| Crystal | Space group | Theory | Remark | net magnetic moment μ [Bohr magnetons per atom] |
|---|---|---|---|---|
| HfO₅TeZr₂ | No. 59 | r²SCAN | - | 0.00 |
| BaCdO₂ | No. 152 | r2SCAN+rVV10 | - | 0.00 |
| lead(II) selenite | No. 9 | PBE | - | 0.00 |
| CdV2O6 | Cm | r2SCAN+rVV10 | - | 0.00 |
| LiMg₃MoO₅ | No. 3 | r2SCAN+U | - | 0.00 |
| Mn₃Rb₂Te₄ | No. 132 | r2SCAN+rVV10 | - | 0.00 |
| Zr2NiSiP | P63/mmc | r²SCAN | - | 0.00 |
| Co₆Li₁₁O₁₈ | No. 1 | r2SCAN+U | the magnetic order is undecided | 0.09 |
| Cs₃P₇ | No. 146 | HSEsol | - | 0.00 |
| GeHgS₄Tl₂ | No. 121 | r2SCAN+rVV10 | - | 0.00 |
| cubic AlCs₂F₆Na | - | PBE | - | 0.00 |
| BeSiTa | No. 194 | r²SCAN | - | 0.00 |